First-principles data

DFT-PBEsol gives CaGa4O7 (space group C2/c, no. 15) (+0.5% uniaxial strain along [010]) a theoretical smallest direct gap of 2.645 eV.
DFT-r2SCAN predicts that Ir2Co5 (space group R-3m) (+2.25% biaxial strain in the (0001) plane, other dimensions held) has a magnetic moment of 1.5 μB/atom.
DFT-PBEsol gives MoO8V2 (space group C2/m, no. 12) a density of states within about 0.4 eV of the Fermi level of 0.163 states/eV per atom.
AM05 predicts that BiPSe3 (space group P21/m, no. 11) (on the lattice of BiAsSe3) has a hole mass (harmonic mean over directions) of 0.683 m_e.
EAM (force field) predicts that Zr2CoNi (space group Amm2) (-1% uniaxial strain along [001]) (remark: doubtful: it relaxed to a cell whose proportions differ from the given one's by over 8%) has a volume of 16 Å³/atom.
DFT-PBEsol gives Cl2CrF2K (space group P4/mmm, no. 123) (on the lattice of KTiF2Cl2) a magnetic moment of 0.5 μB/atom.
DFT-r2SCAN gives Nb3Zn2 (space group I4/mmm, no. 139) a density of states within about 0.2 eV of the Fermi level of 0.758 states/eV per atom.
SevenNet-0 (machine-learned potential) gives Pd12Ti2V (space group I4/m, no. 87) a volume of 15 Å³/atom.
Measurements on unstrained SrTiO3 (Pm-3m) find a band gap of 3.2 eV (298 K). SOGGA11-X predicts that cubic SrTiO3 (space group Pm-3m) (+4.5% shear strain between [001] and [110]) has a theoretical band gap of 5.4 eV.
SevenNet-0 (machine-learned potential) predicts that HInOSe (space group P21/m, no. 11) has a volume of 18 Å³/atom.
DFT (LDA) gives InLa2Te (space group R-3m, no. 166) (remark: doubtful: it includes the strain energy of another functional's geometry) a formation energy of -0.9 eV/atom.
BEEF-vdW gives Ta4Ni3 (space group P6/mmm) a volume of 15 Å³/atom.
DFT-PBEsol predicts that InSc2Se (space group P63/mmc, no. 194) has a bulk modulus of 76 GPa.
EV93 predicts that orthorhombic CHN (remark: doubtful) has a hole mass (harmonic mean over directions) of 3.379 m_e.
DFT-PBEsol gives ordered Ga0.625Al0.375As (space group Cm, no. 8) a theoretical band gap of 0.8 eV.
rev-vdW-DF2 gives B5Ga3N6Sb2 (space group Pm, no. 6) a density of states within about 0.4 eV of the Fermi level of 0.149 states/eV per atom.